Simulation summary

We ran BEEF-vdW on KInS₃ in No. 36 and found that its direction-averaged hole mass m_h (harmonic mean) is 1.012 m₀.
When Ba3ZnO4 in R-3c is calculated with DFT-r2SCAN, the direction-averaged hole mass m_h (harmonic mean) is 1.083 m₀.
When Ba₂PtO₄ in No. 55 is calculated with DFT-PBEsol, the direction-averaged hole mass m_h (harmonic mean) is 2.084 m₀, the polycrystalline shear modulus in the Voigt-Reuss-Hill approximation is 32.86 GPa, the Hill-averaged Young's modulus is 88.35 GPa, the isotropic Poisson ratio (VRH) is 0.344 and the polycrystalline longitudinal sound velocity is 4.150 km/s.
When Cs₂CoS₂F in No. 164 is calculated with WC, the direction-averaged hole mass m_h (harmonic mean) is 2.495 m₀.
We ran MS-PBEl on Ba₂C₂Te in No. 12 and found that its direction-averaged hole mass m_h (harmonic mean) is 0.769 m₀.
When CaTlSbBr6 in P312 is calculated with DFT-PBEsol, the direction-averaged hole mass m_h (harmonic mean) is 1.266 m₀, the polycrystalline shear modulus in the Voigt-Reuss-Hill approximation is 5.08 GPa, the Hill-averaged Young's modulus is 13.68 GPa, the C11 is 27.65 GPa, the C12 is 16.98 GPa and the C13 is 11.24 GPa.
When MgZn4Te4Se in I-4 is calculated with HLE16, the direction-averaged hole mass m_h (harmonic mean) is 0.402 m₀.
When TiAuIn in No. 216 is calculated with MS0, the direction-averaged hole mass m_h (harmonic mean) is 0.904 m₀.
We ran r²SCAN+D3(BJ) on ordered In₀.₂Al₀.₈Sb in No. 119 and found that its direction-averaged hole mass m_h (harmonic mean) is 0.191 m₀.
When NaCdI₃ in No. 12 is calculated with HSE06+D3(BJ) (remark: doubtful), the direction-averaged hole mass m_h (harmonic mean) is 1.750 m₀.
We ran DFT-PBEsol on Cs₄K₂Rb₂SeS₃ in No. 42 (remark: doubtful) and found that its direction-averaged hole mass m_h (harmonic mean) is 2.101 m₀.
We ran DFT-PBEsol on Cd₂Mg₂SeTe₃ in No. 160 and found that its direction-averaged hole mass m_h (harmonic mean) is 0.281 m₀, its polycrystalline shear modulus in the Voigt-Reuss-Hill approximation is 12.85 GPa, its Hill-averaged Young's modulus is 34.87 GPa, its C11 is 61.63 GPa and its C12 is 31.48 GPa.
We ran DFT-PBEsol on SrTiCl₆ in No. 166 (remark: doubtful) and found that its direction-averaged hole mass m_h (harmonic mean) is 4.205 m₀.
When Li2ThGeSe4 in P2/m is calculated with DFT-PBEsol, the direction-averaged hole mass m_h (harmonic mean) is 0.307 m₀, the polycrystalline shear modulus in the Voigt-Reuss-Hill approximation is 23.69 GPa, the Hill-averaged Young's modulus is 60.10 GPa, the isotropic Poisson ratio (VRH) is 0.269 and the polycrystalline longitudinal sound velocity is 3.591 km/s.
We ran rVV10 on ZnSn₃O₄ in No. 25 and found that its direction-averaged hole mass m_h (harmonic mean) is 0.712 m₀, its polycrystalline shear modulus in the Voigt-Reuss-Hill approximation is 17.33 GPa, its Hill-averaged Young's modulus is 44.03 GPa and its isotropic Poisson ratio (VRH) is 0.270.
We ran DFT-PBEsol on TiPtO₄ in No. 109 and found that its direction-averaged hole mass m_h (harmonic mean) is 1.371 m₀, its polycrystalline shear modulus in the Voigt-Reuss-Hill approximation is 80.88 GPa, its Hill-averaged Young's modulus is 218.4 GPa, its C11 is 460.1 GPa and its C12 is 35.21 GPa.
We ran r²SCAN+D3(BJ) on KInSiGeO₆ in No. 5 (remark: doubtful) and found that its direction-averaged hole mass m_h (harmonic mean) is 3.853 m₀.
When KRb₃Li₂Bi₂ in No. 6 is calculated with DFT-PBEsol (remark: doubtful), the direction-averaged hole mass m_h (harmonic mean) is 2.360 m₀.
We ran rVV10 on GaScAl₂N₄ in No. 8 and found that its direction-averaged hole mass m_h (harmonic mean) is 0.674 m₀.
When MgGe₄Se₅ in No. 12 is calculated with DFT-PBEsol, the direction-averaged hole mass m_h (harmonic mean) is 0.089 m₀, the polycrystalline shear modulus in the Voigt-Reuss-Hill approximation is 43.20 GPa, the Hill-averaged Young's modulus is 106.2 GPa, the isotropic Poisson ratio (VRH) is 0.229 and the polycrystalline longitudinal sound velocity is 4.728 km/s.
We ran AM05 on Zn₃MoO₆ in No. 146 and found that its direction-averaged hole mass m_h (harmonic mean) is 0.972 m₀.
When BeMgSe₂ in No. 115 is calculated with WC, the direction-averaged hole mass m_h (harmonic mean) is 0.446 m₀.
When CsRbNa₄Cu₂S₄ in No. 65 is calculated with DFT (LDA), the direction-averaged hole mass m_h (harmonic mean) is 1.527 m₀ and the ω_max(Γ) of the simulation cell is 448.3 cm^-1.
We ran rVV10 on SiC₂O₄ in No. 15 (remark: doubtful) and found that its direction-averaged hole mass m_h (harmonic mean) is 3.456 m₀.
When Ca₂PtO₄ in No. 65 is calculated with rMS-RPBEl (remark: doubtful), the direction-averaged hole mass m_h (harmonic mean) is 1.856 m₀.
We ran vdW-DF-cx on Ca₂VO₃ in No. 71 (remark: doubtful) and found that its direction-averaged hole mass m_h (harmonic mean) is 4.000 m₀.
When GeHfO₃ in No. 160 is calculated with WC, the direction-averaged hole mass m_h (harmonic mean) is 1.414 m₀.
When Mg4ZnHgO6 in C2/m is calculated with BEEF-vdW (remark: doubtful), the direction-averaged hole mass m_h (harmonic mean) is 1.398 m₀.
When ordered Sn₀.₂₅Ge₀.₁₂₅Si₀.₆₂₅ in No. 111 is calculated with TPSS (remark: doubtful: the gap is so narrow that the bands may be inverted), the direction-averaged hole mass m_h (harmonic mean) is 0.145 m₀.
When Na2GeBrCl3 in Amm2 is calculated with revTPSS, the direction-averaged hole mass m_h (harmonic mean) is 1.643 m₀.
When CaZn₄Se₅ in No. 119 is calculated with r²SCAN+rVV10, the direction-averaged hole mass m_h (harmonic mean) is 0.727 m₀.
We ran r²SCAN+rVV10 on SrAg₂PbCl₆ in No. 148 (remark: doubtful) and found that its direction-averaged hole mass m_h (harmonic mean) is 2.355 m₀.